Ta2O3Cl3 (Cmmm), gap: HSE06, wavelength: 605, thickness: 500; r²SCAN with independent particles and HSE06's gap; absorption coefficient at 605 nm: 0.40 per μm; limiting solar efficiency of a film 500 nm thick: 1.4 %; electronic permittivity by independent particles: 3.78